Computed values

[rev-vdW-DF2] Ta(HN(CH3)2)(N(CH3)2)3N adsorbed on N-terminated ε-TaN(10-11): Bader charge on the adsorbate (net) = -0.84 e, Δφ on adsorption at 1.96 nm² per adsorbate = -0.75 eV, largest harmonic frequency of the adsorbed species = 3158 cm-1
[PBEsol ΔSCF on r2SCAN+rVV10 geometries] (2×2)-O/Ru(0001) (0.25 ML, hcp hollow), O atom (bonded to 3 Ru of the surface; one of 2 alike) of reacted RuO4 (split into O2Ru (on Ru) and 2 × O (on Ru)), adsorbed at an areal density of 0.99/nm² (remark: not checked against measurements; other products may be lower): O 1s BE shift (after adding the work function of the surface without adsorbates, reference: O attached to Ru in RuO4 vapor) = -3.79 eV
[r2SCAN molecular dynamics] Cl-Si(100)(2×1) with one Si-Cl bond on each dimer atom, one impact of a neutral 25 eV Ar atom, incident along the normal, aimed at a point 0.1 Å from the highest Si atom, on a line that passes 0.75 Å from Cl 1.9 Å above the top and 0.10 Å from Si at the top, slab at 0 K, depths below the host's highest atom, negative above it (remark: one trajectory, not a mean): increase in potential energy at t = 41.7 fs = 2.87 eV, increase in potential energy at t = 59.5 fs = 6.86 eV, increase in potential energy at t = 137.3 fs = 18.60 eV, increase in potential energy at t = 179.3 fs = 15.48 eV, increase in potential energy at t = 221.3 fs = 12.33 eV, increase in potential energy at t = 305.3 fs = 12.67 eV
[r2SCAN-D4//ωB97X-D3(BJ)] gas-phase ion-pair formation e⁻ + Ir(EtCp)(CO) → Ir(EtCp)⁻ + CO⁺ + e⁻ (remark: not checked against measurements; a ground state's spin is unsure): Eth (thermochemical, 0 K) = 15.99 eV
[HISS] substitutional chlorine impurity (Cl_O) in amorphous InGaZnO4 prepared by melt quenching at 3 K/ps, O site, first coordination shell in the undefected structure: 3 Ga at 1.89, 1.89, 1.92 Å (remark: a learned potential made the glass; not checked against measurements; one site in one model; includes a lasting rearrangement of the glass): reaction energy for filling the oxygen vacancy with ½Cl2 (charge state 0 → +1, Fermi level at the CBM, negative if favorable) = -1.89 eV, reaction energy for filling the oxygen vacancy with ½Cl2 (charge state +2 → +1, Fermi level at the CBM, negative if favorable) = -0.99 eV
[RPBE//rev-vdW-DF2] Al(CH3)2_ad on the NiAl(110) facet terminated by both Al and Ni and already bearing CO at a surface density of 8.5 nm⁻², A = 0.94 nm² (remark: the same calculation in rev-vdW-DF2 missed its lab check on clean surfaces; it binds differently on the clean surface): change in adsorption energy relative to the clean surface (positive = weaker binding) = 0.64 eV
[optB88-vdW//rev-vdW-DF2] Ni2Si (nickel silicide) (#62), (102) facet, outer planes as cut: Ni/Ni/Ni2/Ni2 at depths of 0.0/0.5/0.9/1.2 Å, axes: 5.0 × 3.7 × 7.0 Å (remark: not checked against measurements): workfunction = 4.84 eV [observed: Ni2Si (Pnma): work function = 4.94 eV]
[r2SCAN+rVV10] SF4/H/Si0.5Ge0.5(100)-(2×1) with 1 ML H, i.e. one H per surface dimer atom, associative (non-dissociative) adsorption at 0.82 nm⁻² (remark: one random arrangement of the alloy; at best metastable, as a reacted form is lower in r2SCAN+rVV10): closest nonbonded contact between adsorbate S and surface H = 2.70 Å, largest change in S–F bond distance upon adsorption = 0.031 Å